| formula | space group | theory | remark | formation energy [eV per atom] |
|---|---|---|---|---|
| ordered Zn0.5Cd0.5Sn2O3 | Cm, no. 8 | RPBE | doubtful: it includes the strain energy of another functional's geometry | -1.06 |
| WSe3 | P4/nmm | SCAN | doubtful: it includes the strain energy of another functional's geometry | 0.24 |
| ordered AuGaSe1.5Te0.25S0.25 | Amm2, no. 38 | PBE | - | -0.22 |
| ordered K0.5Na0.5HO | Pm, no. 6 | PBE+D3 | - | -1.42 |